First-principles data

[r2SCAN] Ca6RhAg5 (Cmmm): 400–700 nm absorption cross section per volume of a sphere in water in the small-particle limit = 44 μm²/μm³, 700–1350 nm absorption cross section per volume of a sphere in water in the small-particle limit = 5.0 μm²/μm³
[r2SCAN] MgPdCuAg (F-43m): 400–700 nm absorption cross section per volume of a sphere in water in the small-particle limit = 34 μm²/μm³, 700–1350 nm absorption cross section per volume of a sphere in water in the small-particle limit = 1.5 μm²/μm³
[r2SCAN] SrIrAl4Si2 (P4/mmm): 400–700 nm absorption cross section per volume of a sphere in water in the small-particle limit = 12 μm²/μm³, 700–1350 nm absorption cross section per volume of a sphere in water in the small-particle limit = 5.7 μm²/μm³
[r2SCAN] Pd8Bi4S (Pmm2): 400–700 nm absorption cross section per volume of a sphere in water in the small-particle limit = 16 μm²/μm³, 700–1350 nm absorption cross section per volume of a sphere in water in the small-particle limit = 4.4 μm²/μm³
[r2SCAN] NdRuSi2 (P21/m): 400–700 nm absorption cross section per volume of a sphere in water in the small-particle limit = 13 μm²/μm³, 700–1350 nm absorption cross section per volume of a sphere in water in the small-particle limit = 6.9 μm²/μm³
[r2SCAN] Ca4Ag2ZnGa (R-3m): 400–700 nm absorption cross section per volume of a sphere in water in the small-particle limit = 36 μm²/μm³, 700–1350 nm absorption cross section per volume of a sphere in water in the small-particle limit = 4.7 μm²/μm³
[r2SCAN] Ir2MoIn (P4/mmm): 400–700 nm absorption cross section per volume of a sphere in water in the small-particle limit = 12 μm²/μm³, 700–1350 nm absorption cross section per volume of a sphere in water in the small-particle limit = 4.2 μm²/μm³
[r²SCAN+rVV10] La8Bi3Te4Se (R-3m): 400–700 nm absorption cross section per volume of a sphere in water in the small-particle limit = 12 μm²/μm³, 700–1350 nm absorption cross section per volume of a sphere in water in the small-particle limit = 17 μm²/μm³